Simulation summary

According to HSE03, the (100) surface of Nb₅Sn in Cmmm, no. 65 (film thickness 6.9 Å) (remark: doubtful: it includes the strain energy of another functional's geometry) has a surface energy of 2.23 J m-2.
According to PBEsol, the (11-20) surface of InGa₂B₂P₅ in R3m, no. 160 (film thickness 7.3 Å) has a surface energy of 0.51 J m-2.
At the PBEsol level, the (110) surface of LaNb₂O₆ in C2/m, no. 12 (film thickness 14.7 Å) (remark: doubtful: the reference from which the result counts may be unsound) shows a surface energy of 0.74 J m-2.
At the TM level, the (110) surface of MoPd₈ in I4/mmm, no. 139 (film thickness 11.6 Å) (remark: doubtful: it includes the strain energy of another functional's geometry) shows a surface energy of 1.96 J m-2.
According to SevenNet-0 (machine-learned potential), the (100) surface of silver zinc phosphate (AgZnPO₄) in I-4, no. 82 (film thickness 10.2 Å) has a surface energy of 0.48 J m-2.
At the EAM (force field) level, the (010) surface of CoCu2Al4 in Cm (4.1 Å film) shows a surface energy of 1.50 J m-2.
At the MACE-MPA-0 (machine-learned potential) level, the (110) surface of Sr2Ca2Mg in I4/mmm (5.9 Å film) shows a surface energy of 0.36 J m-2.
At the r2SCAN+SOC level, the (110) surface of La₅Ga₂ in Ibam, no. 72 (film thickness 14.0 Å) (remark: doubtful: it includes the strain energy of another functional's geometry) shows a surface energy of 0.81 J m-2.
At the r²SCAN level, the (11-20) surface of Ca₄Mg₃ in R-3, no. 148 (film thickness 14.9 Å) shows a surface energy of 0.63 J m-2.
According to PET-MAD-S 1.6 (machine-learned potential), the (11-20) surface of TiNb₃C₂As₂ in P3m1, no. 156 (film thickness 6.5 Å) has a surface energy of 2.37 J m-2.
At the SOGGA level, the (100) surface of Ir₂Co in C2/m, no. 12 (film thickness 14.0 Å) (remark: doubtful: it includes the strain energy of another functional's geometry) shows a surface energy of 3.54 J m-2.
According to HSE06, the (100) surface of ScMnSi in P4/nmm, no. 129 (film thickness 7.5 Å) (remark: doubtful: it includes the strain energy of another functional's geometry) has a surface energy of 1.73 J m-2.
According to r²SCAN, the (001) surface of Ti₂Pd₅ in C2/c, no. 15 (film thickness 10.6 Å) has a surface energy of 1.86 J m-2.
At the PBEsol level, the (110) surface of Na₂LiCoH₆ in Fm-3m, no. 225 (film thickness 4.9 Å) shows a surface energy of 0.59 J m-2.
At the PET-OMat-S (machine-learned potential) level, the (11-20) surface of SrCuP in P-6m2 (6.1 Å film) shows a surface energy of 0.89 J m-2.
At the PBEsol level, the (0001) surface of Pt₇Ag₂ in P-31m, no. 162 (film thickness 13.8 Å) shows a surface energy of 1.57 J m-2.
At the HSE06 level, the (11-20) surface of PdNiCu₂ in R-3m, no. 166 (film thickness 3.9 Å) (remark: doubtful: it includes the strain energy of another functional's geometry) shows a surface energy of 1.49 J m-2.
According to HSE06, the (100) surface of BaCaCdAs₂ in Cmc2₁, no. 36 (film thickness 8.8 Å) has a surface energy of 0.81 J m-2.
At the PBEsol level, the (11-20) surface of Zr2O in P-3m1 (6.5 Å film) shows a surface energy of 1.99 J m-2.
At the HSE06 level, the (101) surface of Nb₅Mo₄Cu in P4/mmm, no. 123 (film thickness 9.4 Å) (remark: doubtful: it includes the strain energy of another functional's geometry) shows a surface energy of 3.04 J m-2.
According to r²SCAN, the (010) surface of Mg2HgS3 in Fdd2 (12.1 Å film) has a surface energy of 0.47 J m-2.
According to r²SCAN, the (101) surface of YV₂Al₄ in I4/mmm, no. 139 (film thickness 4.1 Å) has a surface energy of 1.83 J m-2.
According to PET-OMat-S (machine-learned potential), the (11-20) surface of TiNiAl₂ in P3m1, no. 156 (film thickness 7.0 Å) has a surface energy of 1.22 J m-2.
At the SevenNet-l3i5 (machine-learned potential) level, the (11-20) surface of InGa₂BAs₄ in R3m, no. 160 (film thickness 3.9 Å) shows a surface energy of 0.24 J m-2.